Simulation summary

PBEsol run on ZrGa2-type Al2Ti finished: longest Ti bond length in the first coordination shell = 2.985 Å
LDA run on Al6NbTi (C2/m, #12), under biaxial strain of +1% in the (100) plane finished: longest Ti bond length in the first coordination shell = 2.868 Å, out-of-plane strain normal to (100) = -0.390 %
PBEsol run on TiB (Pnma, #62), under biaxial strain of +0.8% in the (001) plane finished: longest Ti bond length in the first coordination shell = 2.520 Å, out-of-plane strain normal to (001) = -0.311 %
PBEsol run on PtTiCa2O6 (C2/m, #12), under biaxial strain of -1% in the (010) plane finished: longest Ti bond length in the first coordination shell = 2.014 Å, out-of-plane strain normal to (010) = 0.444 %
PBEsol run on TiTaMo (Imma) finished: longest Ti bond length in the first coordination shell = 2.660 Å
r2SCAN run on Ti2HfBa3O9 (Amm2, #38), +1.2% [001] uniaxial strain finished: longest Ti bond length in the first coordination shell = 1.976 Å, ⟨ε⊥⟩ = -0.198 %
r2SCAN run on Ti3SrBa2O9 (Cmmm, #65) finished: longest Ti bond length in the first coordination shell = 2.006 Å
PBE+D3(BJ) run on ZrTiSn2Te8 (P2/m), -0.8% biaxial strain in the (100) plane finished: longest Ti bond length in the first coordination shell = 2.772 Å, out-of-plane strain normal to (100) = 0.573 %
PBE run on Ti2ZrN3 (Immm, #71), -1% [010] uniaxial strain finished: longest Ti bond length in the first coordination shell = 2.218 Å, ⟨ε⊥⟩ = 0.222 %
r2SCAN run on HfTi3Si4 (Pm), -1.5% biaxial strain in the (001) plane finished: longest Ti bond length in the first coordination shell = 2.836 Å, out-of-plane strain normal to (001) = 1.345 %
PBEsol run on Mo2Ti (Fmmm, #69), under biaxial strain of +0.5% in the (010) plane finished: longest Ti bond length in the first coordination shell = 2.739 Å, out-of-plane strain normal to (010) = -0.513 %
PBE run on ZrTiO4 (Cmmm), -0.75% uniaxial strain along [001] finished: longest Ti bond length in the first coordination shell = 2.004 Å, ⟨ε⊥⟩ = 0.254 %